Simulation summary

Q: What does r²SCAN give for the (0001) surface of Ti₉Ta₇N₂₄ (titanium tantalum nitride) (#148)?
A: The electron work function is 5.97 eV.

Q: What does r²SCAN give for the (201) surface of W₃GaSi₅ (tungsten gallium silicide) (#5)?
A: The electron work function is 4.52 eV.

Q: What does r²SCAN give for the (100) surface of Cu3 Ir8 Si8 Ta5 Ti3 (#38)?
A: The electron work function is 4.46 eV.

Q: What does r²SCAN give for the (001) surface of Ru-Pt compound RuPt (#129)?
A: The electron work function is 5.36 eV.

Q: What does r2SCAN+rVV10 give for the (101̄0) surface of FeZr₆Br₁₂ (iron zirconium bromide) (#148)?
A: The electron work function is 3.59 eV.

Task: estimate the r²SCAN result for the (001) surface of Co-Ir-Ga-Al compound Co₃Ir₂Ga₄Al (#12).
Answer: electron work function 4.98 eV

Task: estimate the r²SCAN result for the (105) surface of Co5Pt4 (I4/mmm).
Answer: electron work function 4.87 eV

Task: estimate the r²SCAN result for the (101̄2) surface of Ca₂Y₃Ge₃ (calcium yttrium germanide) (#193).
Answer: electron work function 3.39 eV

Task: estimate the r²SCAN result for the (105) surface of LiSc₃O₄ (lithium scandium oxide) (#139).
Answer: electron work function 2.59 eV

Q: What does PBEsol give for the (116) surface of Sc-Hf-Ta-Os compound Sc₅Hf₂Ta₃Os₁₀ (#139)?
A: The electron work function is 4.15 eV.

Task: estimate the r²SCAN result for the (100) surface of Ac3GaO (Pm-3m).
Answer: electron work function 2.50 eV

Q: What does r²SCAN give for the (071) surface of B4 Mn4 Si1 (#71)?
A: The electron work function is 4.56 eV.

Q: What does r²SCAN give for the (130) surface of Zr₃FeN (zirconium iron nitride) (#63)?
A: The electron work function is 3.75 eV.

Task: estimate the r2SCAN+rVV10 result for the (001) surface of CsW₂ReTe₃ (cesium tungsten rhenium telluride) (#11).
Answer: electron work function 2.52 eV

Q: What does r2SCAN+rVV10 give for the (201̄) surface of Mg₂MnN₂ (magnesium manganese nitride) (#12)?
A: The electron work function is 3.13 eV.

Q: What does r2SCAN+rVV10 give for the (134) surface of B1 Er2 Rh1 Si2 (#70)?
A: The electron work function is 4.04 eV.

Task: estimate the r²SCAN result for the (0001) surface of CsScTa₂S₆ (cesium scandium tantalum sulfide) (#193).
Answer: electron work function 1.89 eV

Q: What does r2SCAN+rVV10 give for the (101) surface of OsGe₂ (osmium germanide) (#64)?
A: The electron work function is 4.82 eV.

Task: estimate the r²SCAN result for the (100) surface of Mo₂MnSi₂ (molybdenum manganese silicide) (#127).
Answer: electron work function 4.25 eV

Task: estimate the r²SCAN result for the (013) surface of Ti-Pt compound TiPt₂ (#71).
Answer: electron work function 4.83 eV

Q: What does r²SCAN give for the (211) surface of cubic Laves phase LaAl₂?
A: The electron work function is 3.30 eV.

Task: estimate the r2SCAN+rVV10 result for the (100) surface of CoNiZnGa5 (Pmn21) (no spin).
Answer: electron work function 4.28 eV

Q: What does LDA give for the (100) surface of SmPt₂Ge (samarium platinum germanide) (#62)?
A: The electron work function is 3.10 eV.

Q: What does r²SCAN give for the (10-13) surface of BaCuSi (P63/mmc)?
A: The electron work function is 2.52 eV.

Task: estimate the r2SCAN+rVV10 result for the (0001) surface of In3Se2 (R-3m).
Answer: electron work function 4.16 eV

Q: What does r²SCAN give for the (110) surface of Pd3Pb3Bi4 (Cmcm)?
A: The electron work function is 4.10 eV.

Q: What does r²SCAN give for the (100) surface of AgCu₂O₄ (silver copper oxide) (#12)?
A: The electron work function is 6.29 eV.

Q: What does r²SCAN give for the (101̄2) surface of ordered Hf₀.₅Ti₀.₅N (#194)?
A: The electron work function is 3.86 eV.

Task: estimate the r²SCAN result for the (106) surface of Ni-Pd compound NiPd₅ (#123).
Answer: electron work function 5.02 eV

Task: estimate the r²SCAN result for the (211) surface of WCo2Be (Fm-3m).
Answer: electron work function 4.37 eV

Task: estimate the r²SCAN result for the (11-20) surface of YTiNb2S6 (P6322).
Answer: electron work function 4.88 eV

Task: estimate the r²SCAN result for the (312) surface of Zr-Ir compound Zr₂Ir (#140).
Answer: electron work function 3.82 eV